Simulation summary

We ran PBEsol on Ba₈Sn₃GeP₈ [P1] (remark: doubtful) and found that its hole mass (harmonic mean over directions) is 0.527 m_e.
We ran r²SCAN on K₂Rb₂TeSe [Imma] (remark: doubtful) and found that its hole mass (harmonic mean over directions) is 4.004 m_e.
We ran PBEsol on SnZrGe₂O₈ [P4̄2m] (remark: doubtful) and found that its hole mass (harmonic mean over directions) is 2.451 m_e.
When Rb₂MnBr₄ [Fmmm] (-2% [001] uniaxial strain) is calculated with PBEsol, the hole mass (harmonic mean over directions) is 1.307 m_e, the largest spin moment on one atom is 4.178 μB, the energy relative to the unstrained cell is 1.389 meV/atom and the uniaxial stress, positive in tension is -0.643 GPa.
When Cs₂BaCdAs₂ [I4mm] is calculated with PBEsol (remark: doubtful: two programs disagree under PBEsol), the hole mass (harmonic mean over directions) is 3.945 m_e.
We ran r²SCAN on In₂AlGaSe₄ [P1] (biaxially strained by -0.8% in the (010) plane) and found that its hole mass (harmonic mean over directions) is 0.302 m_e.
We ran r2SCAN+D3(BJ) on MgCu2F12 [P-4m2] and found that its hole mass (harmonic mean over directions) is 1.946 m_e.
We ran r2SCAN+D3(BJ) on C₆N₄ [P2₁/c] (biaxially strained by +1.6% in the (010) plane) (remark: doubtful) and found that its hole mass (harmonic mean over directions) is 2.220 m_e.
When C₅H₅ClIN [P2₁/m] (-0.75% [001] uniaxial strain) is calculated with r2SCAN+D3(BJ), the hole mass (harmonic mean over directions) is 3.375 m_e.
We ran r²SCAN on NaFeAlH₆ [P312] (biaxially strained by +0.75% in the (0001) plane) (remark: doubtful) and found that its hole mass (harmonic mean over directions) is 6.419 m_e.
When Ca₄Sn₂S₃O₅ [Pm] (biaxially strained by -1% in the (001) plane) is calculated with r²SCAN (remark: doubtful), the hole mass (harmonic mean over directions) is 0.852 m_e.
When Al₄SiO₈ [C2/m] (biaxially strained by -3.6% in the (001) plane) is calculated with r²SCAN, the hole mass (harmonic mean over directions) is 3.599 m_e and the mean in-plane stress, positive in tension is -14.38 GPa.
When Ga4AlAs3Sb2 [Imm2] is calculated with HLE16, the hole mass (harmonic mean over directions) is 0.085 m_e.
When NaCu₂VS₄ [P4̄2m] (-1.2% [110] uniaxial strain) is calculated with GLLB-SC (remark: doubtful), the hole mass (harmonic mean over directions) is 0.803 m_e.
We ran r2SCAN+rVV10 on FeC₄O₄ [Ibam] (+2% strain along the [100] axis, no transverse cell relaxation) and found that its hole mass (harmonic mean over directions) is 2.795 m_e, its energy relative to the unstrained cell is 0.030 meV/atom and its uniaxial stress, positive in tension is 0.460 GPa.
We ran rev-vdW-DF2 on VNbO₅ [P4/nmm] (+0.75% [100] uniaxial strain) and found that its hole mass (harmonic mean over directions) is 2.324 m_e, its energy relative to the unstrained cell is 0.323 meV/atom and its uniaxial stress, positive in tension is 1.002 GPa.
We ran mBJ on In2AlP3 [Imm2] (on the lattice of In2AlAs3) and found that its hole mass (harmonic mean over directions) is 0.292 m_e.
We ran PBEsol on BaIn₂B₂O₇ [Cmcm] (keeping the BaGa₂B₂O₇ lattice) (remark: doubtful) and found that its hole mass (harmonic mean over directions) is 3.007 m_e.
We ran GLLB-SC on Ge3Si3N8 [R3] (remark: doubtful) and found that its hole mass (harmonic mean over directions) is 1.789 m_e.
We ran PBEsol on hexagonal LiO and found that its hole mass (harmonic mean over directions) is 2.771 m_e.
When CO2 [P42/mnm] (at 1 GPa) is calculated with PBEsol+D3(BJ) (remark: doubtful), the hole mass (harmonic mean over directions) is 2.812 m_e.
We ran r2SCAN+rVV10 on PbNb₆O₁₆ [Amm2] (remark: doubtful) and found that its hole mass (harmonic mean over directions) is 1.929 m_e.
When BaHfAs2O8 [P-3m1] (on the lattice of BaHfP2O8) is calculated with LMBJ (remark: doubtful), the hole mass (harmonic mean over directions) is 2.529 m_e.
When Mg3Cd2Zn3O8 [Cm] is calculated with PBEsol (remark: doubtful), the hole mass (harmonic mean over directions) is 0.780 m_e.